formula; space group; case; method; result
ordered In0.5Al0.5P; Pna21; -; r2SCAN; volume 22.9 Å³ per atom
Ge5O(AsO4)6; P-31c; -; r2SCAN+rVV10; "density 3.92 g/cm³; energy above competing phases 56 meV/atom; cohesive energy 4.53 eV/atom"
RbAl2Hf2N5 (rubidium aluminum hafnium nitride); P-3m1; -; r2SCAN+rVV10; bulk modulus 161 GPa
RbScO2 (rubidium scandium oxide); Pna21; -; r2SCAN; theoretical least direct gap 4.13 eV
ReNb7Ba8K8S32; Pm; spin polarisation off; HSEsol; density 3.47 g/cm³
intermetallic BaY2Pd3; Cmcm; -; r2SCAN; volume 25.5 Å³ per atom
TmZrGe4 (thulium zirconium germanide); Amm2; (111)-oriented surface; r2SCAN; surface energy 1.26 J/m²
VSb2I2; R-3m; -; HSE06; theoretical band gap 0.18 eV
Ca2SnTe3 (calcium tin telluride); P-3m1; -; HSE06+D3; volume 30.6 Å³ per atom
InAlSb2; Pna21; -; r2SCAN+rVV10; formation energy -0.21 eV per atom
Na3SbO; P-1; -; r2SCAN+rVV10; volume 21.4 Å³ per atom
LaCu3S3 (lanthanum copper sulfide); Pnma; (011)-oriented surface; r2SCAN+rVV10; ionization potential 4.81 eV